Computed values

Q: What does DFT-HSE06 give for Fe substituting for W in VWGeSi3 (space group Amm2) (1 in 6)?
A: The substitutional energy is 1.8 eV.

Q: What does DFT-r2SCAN give for a Pb-for-In substitution in GaInNAs (space group P3m1) (1 in 9)?
A: The substitutional energy is 1.3 eV.

Task: estimate the DFT-HSE06 result for Nb substituting for Ta (11-fold site) in Ta5Cu4Ge4 (space group P-1) (1 in 10) (remark: doubtful: it includes the strain energy of another functional's geometry).
Answer: substitutional energy -0.3 eV

Q: What does r2SCAN+SOC give for Ge substituting for Ga in LaAuGa2 (space group R-3m) (1 in 16) (remark: doubtful: it includes the strain energy of another functional's geometry)?
A: The substitutional energy is 0.0 eV.

Q: What does DFT-HSE06 give for a Mn-for-Al substitution (6-fold site) in sillimanite (Al<sub>2</sub>SiO<sub>5</sub>) (1 in 8)?
A: The substitutional energy is 3.3 eV.

Q: What does SOGGA give for an In-for-Sn substitution (site 4 of 8) in Sn<sub>2</sub>CuAu (space group P3m1) (1 in 24) (remark: doubtful: it includes the strain energy of another functional's geometry)?
A: The substitutional energy is 0.1 eV.

Q: What does DFT-r2SCAN give for a Sc-for-Ti substitution in NbTi<sub>2</sub>Si<sub>2</sub> (space group P4/mbm) (1 in 12)?
A: The substitutional energy is 0.5 eV.

Q: What does DFT-HSE06 give for a Ni-for-Ge substitution in A15 niobium-germanium (1 in 8)?
A: The substitutional energy is 1.8 eV.

Task: estimate the MACE-MPA-0 (machine-learned potential) result for a Ga-for-Si substitution (site 2 of 4) in NiPd<sub>3</sub>Si<sub>4</sub> (space group Pm) (1 in 16).
Answer: substitutional energy -0.1 eV

Task: estimate the r2SCAN+rVV10 result for a Cd-for-Nb substitution in fergusonite yttrium niobate (1 in 4).
Answer: substitutional energy 12.0 eV

Q: What does DFT-HSE06 give for a Sb-for-Bi substitution in BiInCs<sub>2</sub>I<sub>6</sub> (space group R-3) (1 in 4) (remark: doubtful: it includes the strain energy of another functional's geometry)?
A: The substitutional energy is 0.5 eV.

Task: estimate the DFT-r2SCAN result for Te substituting for I in Ba2AgO6I (space group R-3) (1 in 4).
Answer: substitutional energy -2.0 eV

Task: estimate the r2SCAN+D3(BJ)-ATM result for a N-for-O substitution (site 2 of 8) in VTi<sub>2</sub>HfO<sub>8</sub> (space group Cm) (1 in 32) (remark: doubtful: it includes the strain energy of another functional's geometry).
Answer: substitutional energy 4.3 eV

Task: estimate the DFT-PBEsol result for Cd substituting for Al in Nb2Cr3Al (space group R-3m) (1 in 4).
Answer: substitutional energy 2.3 eV

Q: What does PET-OMat-S (machine-learned potential) give for a Pb-for-Sn substitution in Sn<sub>2</sub>Ag (space group I4/mmm) (1 in 18)?
A: The substitutional energy is 0.0 eV.

Task: estimate the r2SCAN+D3(BJ) result for a Ge-for-Si substitution (site 2 of 3) in silicon carbide (space group C2) (1 in 15) (remark: doubtful: it includes the strain energy of another functional's geometry).
Answer: substitutional energy 0.9 eV

Q: What does r2SCAN+D3(BJ)+SOC give for a Sn-for-Sb substitution in A15 V<sub>3</sub>Sb (space group Pm-3n) (1 in 8)?
A: The substitutional energy is 0.7 eV.

Task: estimate the PET-OMAD-S (machine-learned potential) result for a Zn-for-Mo substitution in IrMo<sub>3</sub> (space group Pm-3n) (1 in 24).
Answer: substitutional energy 0.5 eV

Task: estimate the r2SCAN+SOC result for a Zn-for-Sn substitution in SnZr<sub>5</sub>Sb<sub>2</sub> (space group C2/c) (1 in 4) (remark: doubtful: it includes the strain energy of another functional's geometry).
Answer: substitutional energy 0.1 eV

Q: What does r2SCAN+rVV10 give for a Ni-for-Sn substitution in chalcopyrite cadmium tin arsenide (space group I-42d) (1 in 8) (remark: doubtful: it includes the strain energy of another functional's geometry)?
A: The substitutional energy is 1.6 eV.

Task: estimate the DFT-PBEsol result for an As-for-C substitution (site 1 of 6) in WNb<sub>2</sub>Si<sub>3</sub>C<sub>6</sub> (space group P3m1) (1 in 24).
Answer: substitutional energy 1.9 eV

Q: What does SOGGA11 give for S substituting for N (site 4 of 4) in Ti5VN3 (space group Cmmm) (1 in 12)?
A: The substitutional energy is 2.1 eV.

Q: What does PET-OMat-S (machine-learned potential) give for a Zn-for-Ga substitution in GaCo<sub>2</sub>Zr<sub>5</sub> (space group I4/mcm) (1 in 4)?
A: The substitutional energy is 0.7 eV.

Q: What does DFT (LDA) give for a Rh-for-Si substitution in iron disilicide (space group P4/mmm) (1 in 16) (remark: doubtful: it includes the strain energy of another functional's geometry)?
A: The substitutional energy is 0.5 eV.